Ru (P63/mmc), Mo_Ru + N_i defect complex, 96-site cell, d_pair = 2.02 Å, 4 host neighbors in common, CN(N–Ru) = 5 by r²SCAN => change in relaxation volume upon pair formation -0.3 Å^3, maximum displacement d_max of the host atoms 0.14 Å, q_Bader(Mo) 0.97 e, nearest Mo–Ru separation 2.59 Å, displacement of Mo from the ideal lattice site 0.12 Å, q_Bader(N) -1.16 e